Compound, Space group, Case, Method, Work function [eV]
Heusler Ni2ZrGa, "Fm-3m, #225", "(110) surface, NSP calculation", r2SCAN+rVV10, 3.94